compound & system & theory & remark & quadrupole coupling C_Q of ¹¹⁵In [MHz] \\
\hline
amorphous InGaZnO4 of low density (4.75 g/cm³) & In atom (bonded to 5 O; to 4 O without the defect; 3.06 Å from the defect) at interstitial H (charge +1; as a hydroxyl; nearest metals Zn at 2.6 Å, Zn at 2.6 Å and In at 3.1 Å) & HSE06 on r²SCAN geometries & such values missed their lab check, which had only other elements; a learned potential made the glass & -339 \\